When self-trapped holes (a peroxide at charge +2) in amorphous In-Ga-Zn oxide (In:Ga:Zn = 5:1:3) (mean over sites at the top of the valence band) is calculated with HSE06 (relaxed in HSE06) (remark: a learned potential made the glass; not checked against measurements, and a related check on crystals missed), the (2+/0) transition level below the conduction band is 1.30 eV, the (2+/+) double donor level below the conduction band is 1.04 eV, the (+/0) donor level below the conduction band is 1.55 eV, the (2+/0) transition level above the valence band is 0.87 eV, the (2+/+) double donor level above the valence band is 1.12 eV and the (+/0) donor level above the valence band is 0.61 eV.

When the reaction Ru(tmm)* + O* → Ru* + CH2C(CH2)CH2O* on Ru(10-15) (tmm: trimethylenemethane) is calculated with rev-vdW-DF2 (remark: this method missed its lab check; only an estimate, as no saddle converged), the E_act vs. separately adsorbed reactants is 2.25 eV.

When the formation of SiCl2N(C(CH3)(NCH(CH3)2))(CH(CH3)2)* and Cl* from SiCl3N(C(CH3)(NCH(CH3)2))(CH(CH3)2)* on the NiSi(111) surface terminated by Ni and Si atoms is calculated with rev-vdW-DF2 (remark: this method missed its lab check), the energy of the activated complex relative to the reactant in the gas phase is -0.48 eV.

We ran r2SCAN-D4//PBE0-D3(BJ) on the gas-phase reaction Cu(iPr-fmd)2 → Cu(iPr-fmd) + iPr-fmd (iPr-fmd: N,N'-diisopropylformamidinato) (remark: not checked against measurements) and found that its reaction enthalpy for bond cleavage at 298 K is 282.0 kJ/mol.

When Pt at an interstitial site in MgO (in the growth that favours it most, with chemical potentials relative to the elements of 0 eV for Pt) is calculated with r2SCAN with HSE06 band edges (remark: a lower state may be missing; the guest may have taken a host atom's site; an unsure finite-size correction; not checked against measurements), the formation energy E_f of the defect with charge +4 for a Fermi level at the top of the valence band is 3.68 eV.

When Al(acac)(CH3)2(ads) on Rh(211) (acac: acetylacetonate) is calculated with rev-vdW-DF2 (remark: some starts fell apart, so it may be short-lived), the d_max(C-O) within the adsorbate is 1.32 Å and the aluminum–oxygen bond length in the adsorbate is 1.85 Å.

We ran r2SCAN meta-GGA on Ru at an interstitial site in TaTiN2 in I41/amd (an ordered alloy) and found that its q_Bader(Ru) is -0.13 e, its Ru site moment, m(Ru) is 0.0 Bohr magnetons, its Ω_rel is 24.3 Å3, its minimum Ru-N distance is 2.00 Å and its minimum Ru-Ti distance is 2.17 Å.

We ran a collision-limit estimate on CCSD(T)//PBE0-D3(BJ) with Lindemann falloff on the gas-phase reaction WOBr → WBr + O (remark: not checked against measurements) and found that its lg(k_upper / s⁻¹) at 300 °C, 100 Pa of N2 is -56.0.

We ran r2SCAN meta-GGA on a Zn atom (bonded to 3 O; to 4 O without the defect; 2.19 Å from the defect) at an O vacancy (charge 0; the missing O was bonded to 4 Zn; nearest metals Zn at 1.5 Å, Zn at 1.9 Å, Zn at 2.2 Å, Zn at 2.3 Å and Zn at 3.3 Å) in a-InZnO (In:Zn = 1:3) (remark: not checked against measurements; a learned potential made the glass; includes a lasting rearrangement of the glass; with the core hole its sign may differ) and found that its initial-state Zn 1s binding energy relative to the average for zinc in the defect-free film is 0.59 eV and its initial-state contribution to the Zn 1s binding energy shift, referenced to the same atom with no defect present is 0.67 eV.

When P42/nmc-phase Hf0.5Zr0.5O2 with 6.25% La and 6.25% Ga cation substitution, compensated by vacancies on 3.12% of the O sites (stress-free, one quasi-random Hf14Zr14La2Ga2O62 cell) is calculated with r2SCAN meta-GGA (remark: not checked against measurements; the tetragonal cell is distorted, and is tetragonal only on average), the theoretical band gap E_g (counting any defect levels) is 4.41 eV.

When H substituting for O in a stack of amorphous Al2O3 sandwiched between TiN(001) electrodes, with 5.2 nm⁻² of excess O (1.8 Å from the electrode's outer plane at interface 1, at a site bonded to 2 Al + 1 Ti, 8.6×10¹³ per cm²) is calculated with r2SCAN meta-GGA (remark: one site in one model; not checked against measurements), the formation energy with E_F at the electrode Fermi level, relative to H2 and O2 molecules is 4.72 eV.

When an O atom (in C4H9AlO; bonded to C and Al; accepting an H bond from O) of the adsorbed product of the step O-AlMe(OiPr)* + H → O-AlMe(OCMe2)* + H2 (earlier: AlMe2(OiPr) monomer binds at O-H and loses Me as CH4) on (101)-oriented α-cristobalite SiO2 with a single-silanol surface concentration of 4.9 × 10¹⁴ cm⁻² (coverage 0.61 per nm²) is calculated with r2SCAN+rVV10 (remark: the product may have lower forms), the d_O-C is 1.38 Å, the d_O-Al is 1.75 Å, the H···A hydrogen-bond length (accepted from O) is 1.64 Å and the vertical position with respect to the top non-H surface atom prior to adsorption is 1.2 Å.

We ran r2SCAN with HSE06 band edges on a S dopant on a Ge site in zinc blende GeSi and found that its (2+/+) double donor level above the valence band is 0.32 eV, its (2+/+) double donor level below the conduction band is 0.77 eV, its (+/0) donor level above the valence band is 0.74 eV and its (+/0) donor level below the conduction band is 0.35 eV.

When initially bare GaAs(110), after adsorbing 6.7 HF per nm² (1.35 nm² cell) is calculated with r2SCAN+rVV10, the Bader charge state (average net charge) of newly added F attached to 1 Ga is -0.75 e and the average F-Ga distance for added F with 1 bonded Ga neighbors is 1.786 Å.

When an O atom (bonded to 1 Ga and 3 Zn at 1.93 to 2.36 Å) in low-density amorphous InGaZnO4 (5.53 g/cm³) (defect-free, quenched sample 5) is calculated with LAK on r2SCAN geometries (remark: such values missed their lab check; a learned potential made the glass), the C_Q (e²qQ/h) of ¹⁷O is 3.44 MHz.

When Pb-doped polar orthorhombic Hf0.5Zr0.5O2 (Pca2₁) with Pb on 3.12% of cation sites and charge-compensating vacancies on 1.56% of O sites (stress-free, one quasi-random Zr16Hf15PbO63 cell, single domain, axis 1 the long one and 3 along the polarization as counted from fluorite) is calculated with HSE06 hybrid DFT (remark: not checked against measurements), the stiffness matrix element C44 is 90 GPa, the stiffness matrix element C55 is 80 GPa and the stiffness matrix element C66 is 116 GPa.

We ran r2SCAN meta-GGA on one extra Co atom in 7% F fluorosilicate glass (SiOF) (charge +1, mean over cells) (remark: the glass is a bond-switching model) and found that its Bader atomic charge of Co at the migration starting point is 0.82 e, its net spin moment at the initial site of the migration path is 2 Bohr magnetons, its NN distance of Co (initial state, IS, of the migration path) is 2.06 Å and its initial-state strain energy of the glass matrix for migration is 0.54 eV.

When a Se dopant on an O site in monoclinic HfO2 (on the O site with 4 Hf neighbours at a mean 2.20 Å, net spin 0 μB at charge +4 and 1 μB at charge +3, in a metastable form at charge +3) is calculated with HSE06 hybrid DFT (remark: it has rearranged away from the named sites; one charge is never the lowest (negative U)), the generalised configuration coordinate offset ΔQ between the +4 and +3 charge states is 4.29 amu^½ Å and the peak atomic displacement for the +4/+3 charge-state pair is 0.35 Å.

We ran rev-vdW-DF2//r2SCAN+rVV10 on the reaction O(surface) + 2 HCl(g) → 2 Cl(surface) + H2O(g) on rutile SnO2 with 4.7 substitutions per nm² (2 Cl for one O) on its originally clean (110) facet (1.29 nm² cell) (remark: not checked against measurements; sensitive to the slab's thickness) and found that its average ΔE of reaction over the coverage range from zero to the present coverage is -1.50 eV and its mean reaction energy between 3.1 nm⁻² and this coverage is -0.92 eV.

We ran rev-vdW-DF2//r2SCAN+rVV10 on ZrCp(NMe2)3 adsorbed on fluorinated wurtzite ZnO(10-10), with 11.9 F per nm² (coverage 0.50 per nm², intact) (remark: not checked against measurements; the surface is metastable, as it has a lower form; a bond of the surface opens) and found that its energy of adsorption, negative when adsorption is favorable is -2.30 eV.

We ran r2SCAN meta-GGA on an O atom (bonded to 1 In, 1 Ga and 1 Zn; 3.54 Å from the defect) at interstitial H (charge +1; as a hydroxyl; nearest metals Ga at 2.4 Å, Ga at 2.4 Å, In at 2.9 Å, In at 3.1 Å and Ga at 3.1 Å) in amorphous In-Ga-Zn-O (In:Ga:Zn = 2:2:1) (remark: not checked against measurements; a learned potential made the glass; without the cell's charged background, about 0.2 eV higher per unit of positive charge; with the core hole its sign may differ) and found that its initial-state O 1s binding energy relative to the average for oxygen in the defect-free film is 0.35 eV and its initial-state contribution to the O 1s binding energy shift, referenced to the same atom with no defect present is 0.14 eV.

We ran HSE06 on r2SCAN+rVV10 geometries on V-doped nonpolar orthorhombic HfO2 (Pbcn) with 12.5% V and 3.12% compensating vacancies, both as fractions of the cation sites (stress-free, one quasi-random Hf27V4O64 cell) (remark: not checked against measurements) and found that its ΔE_HOMO relative to the polar Pca2_1 phase, aligned at the anions is -0.18 eV and its lowest unoccupied level relative to that of the polar Pca21 phase, aligned at the anions is 0.00 eV.

We ran detailed balance with unit sticking on optB88-vdW//rev-vdW-DF2 on CoH(PF3)4 adsorbed on Si-terminated CoSi2(111) (remark: the same calculation in rev-vdW-DF2 missed its lab check on binding energies) and found that its log10 of the desorption rate constant in s⁻¹ at 200 °C is 10.3, its log10 of the desorption rate constant in s⁻¹ at 300 °C is 11.5 and its log10 of the desorption rate constant in s⁻¹ at 400 °C is 12.3.

We ran HSE06 hybrid DFT on a Sb dopant on an Al site in AlAs and found that its shortest Sb–As bond length, q = +2 is 2.59 Å, its Sb off-site displacement, q = +2 is 0.05 Å, its shortest Sb–As bond length, q = +1 is 2.64 Å, its Sb off-site displacement, q = +1 is 0.06 Å, its shortest Sb–As bond length, q = 0 is 2.66 Å and its Sb off-site displacement, q = 0 is 0.49 Å.

When Al(dmap)(CH3)2 adsorbed on Cu(111) (dmap: 1-dimethylamino-2-propoxide) is calculated with rev-vdW-DF2 (remark: this method missed its lab check), the E_ad (negative = bound) is -0.95 eV and the formation energy relative to Al(s), CH4(g), H2O(g), NH3(g) and H2(g) is 3.26 eV.

We ran r2SCAN meta-GGA on the halfway point of the 1/2[1-11](110) slip path in a random bcc W0.5Ta0.5 alloy (without segregation) (remark: not checked against measurements) and found that its generalized stacking-fault energy γ_GSF is 1344 mJ/m².

When the aqueous cleavage of the Si-O bond of C6H18O3Si3 (SMILES C[Si]1(C)O[Si](C)(C)[O:2][Si:1](C)(C)O1, between its mapped atoms) by acid hydrolysis with H3O⁺ (3 further explicit waters, etchant at 1 mol/L, an alternative to the lowest path found, associative path) is calculated with ωB97M-V/SMD//B3LYP-D4 (remark: this method missed its lab check; probably too high, as the hydronium must stay beside the bond), the effective activation Gibbs energy at 25 °C (maximum rise above the lowest preceding minimum, reactants included) is 93.6 kJ/mol.

When the Ga-O bond-breaking step in the aqueous H3PO4 etching of In, Ga, Zn or Sn oxide (e.g. IGZO or ITO, modeled by the Ga(OH)2(H2O)-OZn(OH)(H2O)2 cluster) (3 further explicit waters, etchant at 1 mol/L, a path on which the metal first binds the new group) is calculated with LC-ωPBE-D3(BJ)/SMD//B3LYP-D4 (remark: this method missed its lab check; the metal has fewer neighbors than in many solids, so may react far more easily than its film; the metal may hold too few waters; ωB97M-V's barriers on metals are below measured ones; forms with a further bridge, which can be much lower, were left out), the effective activation Gibbs energy at 25 °C (maximum rise above the lowest preceding minimum, reactants included) is 49.0 kJ/mol and the log10 of the pseudo-first-order Eyring rate constant per bond in s⁻¹ at 25 °C and 1 mol/L etchant is 4.2.

When the reaction N-H* + MoO2Cl2 → N-MoO2Cl* + HCl at a full inhibitor layer of pivalic acid (bound by tBuCOOH + NH2* → C5H9O2* + NH3; 3.4 per nm²), less one molecule per cell, on amorphous Si3N4 with 4.3 NH2 and 4.3 NH per nm² (1.16 nm² cell) is calculated with HSE06-D3(BJ)//r2SCAN+rVV10 (remark: not checked against measurements; its edge-sharing tetrahedra may be unusually reactive; one patch of a glass that a learned potential made; the slab has a lower form), the E_TS − E(separated reactants) is 0.26 eV, the barrier height measured from the adsorbed state is 1.42 eV, the ΔE_rxn (separated reactants → adsorbed products) is 0.01 eV and the overall reaction energy, separated reactants to separated products is -0.06 eV.

When SiCl2I2* on TiSi2(131) (C54 phase, Si/Ti termination, cell with a < b < c) is calculated with rev-vdW-DF2 (remark: an adsorbate has partly split; some starts fell apart, so it may be short-lived), the smallest bond length between Cl of the adsorbate and Ti of the surface is 2.44 Å, the smallest bond length between Si of the adsorbate and Ti of the surface is 2.70 Å, the shortest bond from adsorbate Si to surface Si is 2.91 Å, the smallest bond length between I of the adsorbate and Ti of the surface is 2.73 Å, the smallest bond length between I of the adsorbate and Si of the surface is 2.84 Å and the d_max(Cl-Si) within the adsorbate is 2.37 Å.

We ran rev-vdW-DF2//r2SCAN+rVV10 on atomic H on GaN(0001) with a 3:1 mix of NH2 and NH3 on the top-layer Ga atoms (coverage 0.95 per nm²) (remark: not checked against measurements; a self-trapped state could be lower; the gap nearly closes, so it's sensitive to the cell and method; the slab has an unscreened polarization field) and found that its energy of adsorption, negative when adsorption is favorable is -1.47 eV and its adsorption energy relative to ½ H2 is 0.96 eV.

When one added water molecule (whole or as two hydroxyls) in amorphous In-Zn oxide (In:Zn = 2:1) (at a site beside a void where it rests at charge 0 as two hydroxyls, with O bonded to In at 2.20 Å, In at 2.31 Å, In at 2.40 Å, and O bonded to Zn at 2.02 Å, In at 2.26 Å, Fermi level at the conduction band minimum, against water vapour) is calculated with HISS (remark: a learned potential made the glass; not checked against measurements, and a related check on crystals missed; without dispersion; one site in one model), the defect formation energy, q = 0 is -1.41 eV.